At the HSE06 hybrid DFT level, the C–vacancy complex (C_{Al}–V_{Al}) in alpha-Al₂O₃ (charge +3, spin 5/2, about C1 symmetry, nucleus: O with 4 Al at 1.87 to 1.98 Å, 4.9 Å from the atom with the most spin, mean of 2 alike) shows a local p-channel spin population (PAW-sphere projection) of 0.127 electrons.
According to HSE06 hybrid DFT, the Al–vacancy complex (Al_{Ga}–V_{Zn}) in InGaZnO₄ (P2/m, #10) (Ga and Zn ordered in rows, charge -1, spin 1/2, about C1 symmetry, nucleus: O with 3 In at 2.09 to 2.10 Å, 3.07 Å from the atom with the most spin) (remark: this charge is never the stable one) has a local p-channel spin population (PAW-sphere projection) of 0.030 electrons.
According to HSE06 hybrid DFT, a vacancy of O next to a vacancy of O in HfO2 (Pca21) (charge +1, spin 1/2, on the O site with 3 Hf at a mean 2.10 Å and the O site with 4 Hf at a mean 2.18 Å, about C1 symmetry, nucleus: O with 3 Hf at 2.05 to 2.16 Å, 2.11 Å from the atom with the most spin) (remark: the electron may be partly the host's own) has a local p-channel spin population (PAW-sphere projection) of 0.013 electrons.
At the HSE06 hybrid DFT level, an As-on-N substitution (As_{N}) in wurtzite GaN (P6₃mc, #186) (charge +1, spin 1/2, about C1 symmetry, nucleus: N with 4 Ga at 1.91 to 1.97 Å, 3.23 Å from the atom with the most spin) shows a local p-channel spin population (PAW-sphere projection) of 0.073 electrons.
According to HSE06 hybrid DFT, a Fe-on-Ga substitution (Fe_{Ga}) in monoclinic Ga₂O₃ (charge +1, spin 2, on the Ga site with 6 O at a mean 2.00 Å, about C1 symmetry, nucleus: O with 1 Fe at 1.84 Å and 2 Ga at 1.90 to 2.06 Å, 1.84 Å from the atom with the most spin) (remark: the ground state is unsure) has a local p-channel spin population (PAW-sphere projection) of 0.020 electrons.
According to HSE06 hybrid DFT, a B-on-Si substitution (B_{Si}) in quartz (SiO₂) (P3₂21, #154) (charge +1, spin 1, about C2 symmetry, nucleus: O with 1 B at 1.41 Å and 1 Si at 1.66 Å, 2.2 Å from the atom with the most spin, mean of 2 alike) (remark: a lower, rearranged state exists; HSE06, which gave the structure, may spread the hole too far) has a local p-channel spin population (PAW-sphere projection) of 0.294 electrons.
At the HSE06 hybrid DFT level, the B–P complex (B_{Si}–P_{Si}) in beta-Si₃N₄ (charge -1, spin 1/2, about C1 symmetry, nucleus: N with 1 P at 1.71 Å and 2 Si at 1.74 to 1.75 Å, 1.71 Å from the atom with the most spin) (remark: this charge is never the stable one) shows a local p-channel spin population (PAW-sphere projection) of 0.023 electrons.
At the HSE06 hybrid DFT level, a vacancy of N in wurtzite AlN (P63mc) (charge -2, spin 1/2, about Cs symmetry, nucleus: N with 4 Al at 1.86 to 1.95 Å, 3.51 Å from the atom with the most spin, mean of 2 alike) shows a local p-channel spin population (PAW-sphere projection) of 0.030 electrons.
According to HSE06 hybrid DFT, the Al–vacancy complex (Al_{Zr}–V_{O}) in HfZrO₄ (Pc, #7) (polar orthorhombic phase, Hf and Zr in alternate (001) planes, charge +2, spin 1/2, on the O site with 2 Hf and 2 Zr at a mean 2.19 Å, about C1 symmetry, nucleus: O with 1 Al at 1.98 Å, 1 Zr at 2.04 Å and 1 Hf at 2.14 Å, 2.41 Å from the atom with the most spin) has a local p-channel spin population (PAW-sphere projection) of 0.127 electrons.
According to HSE06 hybrid DFT, Al on Ti's site next to a vacancy of O in rutile TiO2 (P42/mnm) (charge 0, spin 1/2, about C1 symmetry, nucleus: O with 1 Al at 1.76 Å and 2 Ti at 1.84 to 2.01 Å, 2.01 Å from the atom with the most spin) has a local p-channel spin population (PAW-sphere projection) of -0.003 electrons.
At the HSE06 hybrid DFT level, a N-on-O substitution (N_{O}) in alpha-quartz GeO₂ (P3₁21, #152) (charge +1, spin 1, about C1 symmetry, nucleus: N with 2 Ge at 1.93 to 1.95 Å, part of the defect and with the most spin) (remark: a lower, rearranged state exists) shows a local p-channel spin population (PAW-sphere projection) of 1.196 electrons.
At the HSE06 hybrid DFT level, the O–H complex (O_{N}–Hᵢ) in sinoite (Si₂N₂O) (charge +1, spin 1/2, about C1 symmetry, nucleus: O with 2 Si at 1.61 to 1.62 Å, 2.42 Å from the atom with the most spin) (remark: this charge is never the stable one) shows a local p-channel spin population (PAW-sphere projection) of 0.016 electrons.